α-PbO2-type germanium dioxide by SCAN (remark: doubtful: it includes the strain energy of another functional's geometry) → E_form -1.82 eV/atom; vs measured: GeO2 (phase not stated): formation enthalpy -580 kJ/mol (298 K)
triclinic Ag₂AsSSe₃Zn [P1, triclinic] by BEEF-vdW (remark: doubtful: it includes the strain energy of another functional's geometry) → E_form -0.18 eV/atom
ScTiPd2 [P4/mmm] by HSE06 (remark: doubtful: it includes the strain energy of another functional's geometry) → E_form -0.78 eV/atom
rhombohedral CuGaLaPd [R3m, rhombohedral] by r²SCAN → E_form -0.61 eV/atom
monoclinic AlBiS₂ [P2/c, monoclinic] by PBEsol → E_form -0.82 eV/atom
La2Au2Cu3Pt [Cm] by PBEsol → E_form -0.50 eV/atom
Ba4MgZn3Ge4 [Imm2] by rev-vdW-DF2 (remark: doubtful: it includes the strain energy of another functional's geometry) → E_form -0.51 eV/atom
tetragonal NbSi₂Zr₂ [P4/mbm, tetragonal] by r²SCAN+D3(BJ)-ATM (remark: doubtful: it includes the strain energy of another functional's geometry) → E_form -0.94 eV/atom
triclinic AlGaMgSSe₂Te [P1, triclinic] by PBEsol+D3(BJ) → E_form -0.81 eV/atom
orthorhombic As₂La₄O₄P₂Pd₃Pt [Fmm2, orthorhombic] by MACE-MPA-0 (machine-learned potential) → E_form -1.95 eV/atom
HfZrO4 [Pmn21] by r²SCAN → E_form -3.76 eV/atom
hexagonal MgSnYb [P6̄2m, hexagonal] by r²SCAN (remark: doubtful) → E_form -0.63 eV/atom
monoclinic As₃Ir₂La₂PRu₂ [C2, monoclinic] by rVV10+SOC → E_form -0.71 eV/atom
Lu2TaNbO8 [C2] by SevenNet-l3i5 (machine-learned potential) → E_form -3.20 eV/atom
hexagonal Au₂InSr [P6₃/mmc, hexagonal] by r²SCAN → E_form -0.64 eV/atom
tetragonal Al₃Au₄Sr₂Zn [P4̄m2, tetragonal] by r²SCAN → E_form -0.66 eV/atom
orthorhombic Co₂FeGe₂ [Pmma, orthorhombic] by PBEsol → E_form -0.23 eV/atom
orthorhombic Cs₂MgSi [Cmcm, orthorhombic] by vdW-DF → E_form -0.16 eV/atom
tetragonal MgSr₄Zn₃ [I4/mmm, tetragonal] by MACE-MPA-0 (machine-learned potential) → E_form -0.14 eV/atom
orthorhombic Cs₄Li₂Na₂Se₃Te [Fmm2, orthorhombic] by LDA → E_form -1.15 eV/atom
CaPb4Se5 [I4/m] by SG4 (remark: doubtful: it includes the strain energy of another functional's geometry) → E_form -0.80 eV/atom
cubic BeSe₄Zn₃ [P4̄3m, cubic] by PBEsol → E_form -0.69 eV/atom
Fe5Si [Cmmm] by r²SCAN (remark: doubtful: it relaxed to a cell whose proportions differ from the given one's by over 8%) → E_form -0.12 eV/atom
cubic Hf₃NZn₃ [Fd3̄m, cubic] by PET-OMat-S (machine-learned potential) → E_form -0.75 eV/atom